{"compound": "As4Se4I3Br", "space_group": "Cm", "method": "r2SCAN+D3(BJ)", "hole mass (harmonic mean over directions) [m_e]": 1.067, "highest zone-centre vibration of the computed cell [cm⁻¹]": 252.0, "energy of mixing from AsSeBr and AsSeI in the P21/m structure [meV/atom]": 1.539}
{"compound": "MnPtTe4", "space_group": "P2/m", "method": "DFT (LDA)", "remark": "not the ground state; doubtful", "formation energy [eV per atom]": -0.2}
{"compound": "TaTiN", "space_group": "P31m", "method": "DFT-PBEsol", "formation energy [eV per atom]": -1.3}
{"compound": "SnHgPb2Te4", "space_group": "P4mm", "method": "vdW-DF3-opt2", "formation energy [eV per atom]": -0.3}
{"compound": "Os2SrO6", "space_group": "P-31m", "system": "+1.5% (0001) biaxial strain, out-of-plane dimension fixed", "method": "hybrid DFT (HSE06)", "energy relative to the unstrained cell [meV/atom]": 7.152, "mean in-plane stress, positive in tension [GPa]": 5.358}
{"compound": "ordered Mg0.6Hg0.4O", "space_group": "Immm", "method": "PET-OMAD-S (machine-learned potential)", "lowest optical phonon at the zone centre (negative if imaginary) [cm⁻¹]": 37.30}
{"compound": "ordered Cd0.25Zn0.75S", "space_group": "Amm2", "system": "-0.8% (001) biaxial strain", "method": "DFT-PBEsol", "energy relative to the unstrained cell [meV/atom]": 0.655, "mean in-plane stress, positive in tension [GPa]": -0.643}
{"compound": "TiHfSi2S8", "space_group": "I-4m2", "system": "-2.25% uniaxial deformation along [100], cell otherwise fixed", "method": "rev-vdW-DF2", "energy relative to the unstrained cell [meV/atom]": 5.431, "uniaxial stress, positive in tension [GPa]": -3.854}
{"compound": "Fe3YLa2Si6", "space_group": "C2/m", "method": "PET-OMAD-S (machine-learned potential)", "remark": "without LO-TO splitting", "highest zone-center phonon frequency [cm⁻¹]": 390}
{"compound": "Ga5B3As8", "space_group": "R3m", "method": "hybrid DFT (HSE06)", "computed band gap [eV]": 0.9}
{"compound": "CaZn2WO6", "space_group": "R3", "method": "r2SCAN+D3(BJ)", "computed band gap [eV]": 3.3}
{"compound": "Sc2PO", "space_group": "R-3m", "method": "SCAN", "formation energy [eV per atom]": -2.3}
{"compound": "TiHf2Te6", "space_group": "P-3m1", "system": "+2% (0001) biaxial strain", "method": "r2SCAN+D3(BJ)", "lowest optical phonon at the zone centre (negative if imaginary) [cm⁻¹]": 18.33}
{"compound": "thortveitite-type Sc2Ge2O7", "system": "+1.5% (100) biaxial strain", "method": "DFT (r2SCAN)", "volume [Å³ per atom]": 13}
{"compound": "PdPt5Cu2", "space_group": "I4/mmm", "method": "DFT (r2SCAN)", "lowest optical phonon at the zone centre (negative if imaginary) [cm⁻¹]": 73.62}
{"compound": "Co2CsP2", "space_group": "I4/mmm", "system": "+1.6% uniaxial deformation along [001], cell otherwise fixed", "method": "hybrid DFT (HSE06)", "computed band gap [eV]": 0.0}
{"compound": "wurtzite BN", "system": "+2.25% shear, axes [1-100] and [11-20]", "method": "non-SCC DFTB (tight binding)", "energy relative to the unstrained cell [meV/atom]": 3.116, "shear stress [GPa]": 6.965}
{"compound": "W2GaAlLu2O12", "space_group": "P-3", "method": "DFT-PBEsol", "elastic constant C33 [GPa]": 142.7, "elastic constant C44 [GPa]": 63.91, "Poisson's ratio (Hill average)": 0.207, "longitudinal speed of sound in a polycrystal [km/s]": 4.752, "transverse speed of sound in a polycrystal [km/s]": 2.888, "elastic Debye temperature [K]": 425.0}
{"compound": "Al2GaScInN5", "space_group": "Cm", "method": "SG4", "remark": "doubtful: it includes the strain energy of another functional's geometry", "energy of mixing from InGa2Al2N5 and InSc2Al2N5 in the Imm2 structure [meV/atom]": 13.32}
{"compound": "Y2Pt3CuAl2", "space_group": "P3m1", "method": "PET-OMat-S (machine-learned potential)", "remark": "without LO-TO splitting", "highest zone-center phonon frequency [cm⁻¹]": 299}
{"compound": "NaAsS2", "space_group": "C2/c", "method": "DFT-PBEsol", "remark": "without LO-TO splitting", "highest zone-center phonon frequency [cm⁻¹]": 353}
{"compound": "Tl2HgCdCl2", "space_group": "P-4m2", "method": "DFT (LDA)", "remark": "doubtful", "density of states within about 0.4 eV of the Fermi level [states/eV per atom]": 0.086}
{"compound": "Cs4Br2IClF4", "space_group": "Amm2", "method": "DFT (LDA)", "mean electron effective mass [electron masses]": 1.50}
{"compound": "MoTi5", "space_group": "Cmmm", "method": "WC", "density of states within about 0.2 eV of the Fermi level [states/eV per atom]": 1.424}
{"compound": "ZnK2RbCsP2", "space_group": "R3m", "method": "DFT (r2SCAN)", "hole mass (harmonic mean over directions) [m_e]": 1.617}
{"compound": "HgMgSi2As3P", "space_group": "P1", "method": "DFT-PBEsol", "mean electron effective mass [electron masses]": 0.11}
{"compound": "AgNaBeSiSe4", "space_group": "I-4", "system": "-0.8% axial strain in the [110] direction", "method": "hybrid DFT (HSE06)", "computed band gap [eV]": 2.6}
{"compound": "Zn5Sr", "space_group": "P6/mmm", "method": "DFT-PBEsol", "density of states within about 0.2 eV of the Fermi level [states/eV per atom]": 0.374}
{"compound": "AgSb2", "space_group": "P-3m1", "method": "PBEsol+D3", "computed band gap [eV]": 0.0}
{"compound": "Sn2CaSb", "space_group": "P4/mmm", "system": "-4.5% (001) biaxial strain", "method": "DFT-PBEsol", "computed band gap [eV]": 0.0}
{"compound": "SrAgO2", "space_group": "C2/m", "method": "DFT (r2SCAN)", "lowest optical phonon at the zone centre (negative if imaginary) [cm⁻¹]": 61.44}
{"compound": "Mo3TaHf2", "space_group": "P4mm", "method": "PET-OMat-S (machine-learned potential)", "formation energy [eV per atom]": -0.1}